DFT results

When the (11-20) surface of CsTiO6I (P312) (5.2 Å film) is calculated with HSE06 hybrid DFT, the average nearest-neighbour interatomic distance is 1.900 Å, the height difference between the highest and lowest nuclei in the film is 4.516 Å and the shortest interatomic distance d_min is 1.628 Å.
We ran DFT-LDA on Fe2Co (Fmmm) and found that its theoretical band gap is 0.00 eV.
We ran DFT-LDA on a neutral Al interstitial in Ga3AlN2As2 (Cm) (32-atom cell) and found that its DOS within ~0.4 eV of E_F is 0.140 states/eV per atom.
When a Hf-for-Ca substitution (HfCa) in tetragonal Ca1 Cu1 Ge2 Pt1 (I-4m2, No. 119) (on 1 of 5 sublattice sites) is calculated with DFT (PBEsol), the DOS within ~0.4 eV of E_F is 0.433 states/eV per atom.
When ZrSnS3Se (Imm2) is calculated with DFT (PBEsol), the theoretical HOMO-LUMO energy gap ΔE_HL is 0.041 eV.
When Zr3Ti3CoSeS (P-6) is calculated with r2SCAN meta-GGA, the DOS within ~0.4 eV of E_F is 0.740 states/eV per atom, the VRH shear modulus G is 81.08 GPa, the Young's modulus (Voigt–Reuss–Hill average) is 204.8 GPa, the excess enthalpy over a mechanical mixture of P-62m Zr3Ti3CoSe2 and P-62m Zr3Ti3CoS2 is 0.570 meV/atom, the Poisson's ratio (Voigt–Reuss–Hill average) is 0.263 and the speed of sound (longitudinal, polycrystalline) is 6.242 km s⁻¹.
We ran r2SCAN meta-GGA on triclinic Ag1 K4 Li3 S8 Ti2 (P1, No. 1) and found that its absorption edge at α = 10 μm⁻¹ is 2.646 eV, its reflectivity at 589 nm is 18.35 %, its refractive index at a wavelength of 589 nm is 2.461, its k (589 nm) is 0.277, its refractive index at a wavelength of 193 nm is 1.834 and its k (193 nm) is 1.206.
We ran HISS on a neutral O self-interstitial (O_i) in tetragonal Ag1 Li1 O4 Sr2 (P4/mmm, No. 123) (supercell size: 32 atoms) and found that its theoretical widest band gap in the vicinity of the Fermi level is 2.943 eV and its theoretical HOMO-LUMO energy gap ΔE_HL is 2.943 eV.